First-principles data

ZB GaAs, Si$_\text{Ga}$ center, best-case growth conditions for incorporation, μ_Si = -0.16 eV and μ_Ga = -0.82 eV with the elemental standard states as zero / r2SCAN with HSE06 band edges + a hydrogenic model with r2SCAN's band mass (remark: not converged with the cell's size; not checked against measurements) / formation energy (charge 0, Fermi level at VBM) 1.02 eV
a free-standing (-111) film of 5 cation layers cut from monoclinic (P21/c) Hf0.5Zr0.5O2, Hf and Zr in alternate planes, bare / r2SCAN+rVV10 (remark: not checked against measurements) / cation sublattice layer spacing L1–L2 (L1 at the surface, both faces averaged) 3.163 Å / cation sublattice layer spacing L2–L3 (L1 at the surface, both faces averaged) 3.152 Å
the gas-phase dissociative ionization e⁻ + YCl2(NEtMe) → YCl2 + NEtMe⁺ (rearranged) + 2 e⁻ / PBE0-D3(BJ)//ωB97X-D3(BJ) (remark: not checked against measurements) / thermodynamic threshold energy at 0 K 8.94 eV
gaseous Nb(CH3)4Cl / ωB97X-D3(BJ) / net dipole moment 1.03 D
rutile TiO2 with 2 Al for Ti and 1 O vacancy in 8 formula units, lowest arrangement found, (100) film at 0% biaxial strain, space group Cm, the ideal rutile cell's axes / DFT-PBEsol (remark: the same calculation in PBEsol on the r2SCAN+rVV10 structure missed its lab check) / a-axis high-frequency permittivity ε$_∞$ 5.50 / ε^∞_bb 5.51 / high-frequency dielectric constant along c 6.46
dissociative electron capture by CF$_3$CF$_2$CHF$_2$ in the gas phase giving CHF$_2$CF$_2$ + CF$_3$⁻, parent molecule: 1,1,1,2,2,3,3-heptafluoropropane / PBE0-D3(BJ)//ωB97X-D3(BJ) (remark: not checked against measurements) / thermodynamic threshold energy at 0 K 2.23 eV
amorphous In-Ga-Zn-O (In:Ga:Zn = 3:1:2), O atom (bonded to 2 In and 2 Zn at 1.92 to 2.19 Å), pristine structure from quench run 5 / r2SCAN with semicore states (remark: such values missed their lab check; a learned potential made the glass) / nuclear quadrupole coupling constant C_Q of ¹⁷O -2.73 MHz
fluorinated anatase TiO2(001), with 4.7 terminal F per nm², surface O atom (bonded to 3 Ti; 1.9 Å below the surface's top heavy atom; one of 9 alike) / HSE06 ΔSCF on r2SCAN+rVV10 geometries (remark: its lab check passed, but had no case like this; the real surface's full reconstruction is left out) / O 1s ionization potential (IP, relative to vacuum, aligned to one experimental line) 536.78 eV / XPS chemical shift of O 1s from the substrate component 0.04 eV
tetragonal SnO, In$_\text{Sn}$ center, charge -1, atom: Sn with 4 O at 2.18 to 2.26 Å, 3.6 Å from the defect / DFT-r2SCAN / Sn Bader charge q (ground state) 1.31 e / Bader charge difference Δq of Sn (defective minus pristine crystal) -0.01 e
gas-phase dissociative ionization e⁻ + MoCl4(NCMe)2 → MoCl3(NCMe)2⁺ + Cl + 2 e⁻, NCMe: acetonitrile / r2SCAN-D4//ωB97X-D3(BJ) (remark: not checked against measurements) / thermodynamic threshold energy at 0 K 8.94 eV
β-Ga$_2$O$_3$ (C2/m, monoclinic), H$_\text{i}$–Be$_\text{Ga}$, charge 0, at a 4-fold site of Ga, Cs symmetry, local vibrational mode: the 3rd highest of 3 / RPBE at r2SCAN's lattice (remark: its lab check passed, but had no case like this; may lie within the host's longitudinal optical band) / mode frequency (harmonic) 857 cm-1
loss of H⁺ from C$_3$H$_4$N$_2$ to give C$_3$H$_3$N$_2$⁻ in water, ligand, in any protonation state: imidazole / LC-ωPBE-D3(BJ)/SMD//B3LYP-D4 with no outer waters and a literature proton hydration energy (remark: the same calculation in ωB97M-V/SMD missed its lab check; the method's mean absolute error on like measurements is 3.8 log units) / −log₁₀ K$_a$ (T = 25 °C) 20.5
interstitial H in amorphous In-Ga oxide (In:Ga = 3:1), 180-atom sample no. 8, Fermi level at the conduction band minimum, against ½H2 / DFT-HSE06 (remark: a learned potential made the glass; not checked against measurements; includes a lasting rearrangement of the glass) / minimum formation energy across sites in the -1 charge state (O–H configuration with two electrons trapped nearby) 0.05 eV
interstitial O$_2$ molecule in 1:1:4 amorphous In-Ga-Zn oxide (ratio In:Ga:Zn), site: beside a void, species at charge 0: triplet O$_2$, metal bonds: none for one O and Zn at 2.30 Å for the other, Fermi level: CBM, reference: O$_2$ gas / DFT-r2SCAN (remark: a learned potential made the glass; not checked against measurements, and a related check on crystals missed; without dispersion; one site in one model; includes a lasting rearrangement of the glass) / ΔE$_f$ (charge 0) 0.79 eV / ΔE$_f$ (charge -2) 0.12 eV
Pca2₁ HfO$_2$ with 6.25% Be on cation sites, compensated by vacancies on 3.12% of O sites, fully relaxed, single Hf$_{30}$Be$_2$O$_{62}$ SQS / DFT-HSE06 (remark: not checked against measurements) / calculated E$_{gap}$ (counting any defect levels) 5.8 eV
gaseous triplet Ru(SiH3)2Cl2(CO)2 / ωB97X-D3(BJ) (remark: a species has a lower, rearranged form; a species is a high-lying triplet, not what would really form) / net dipole moment 0.00 D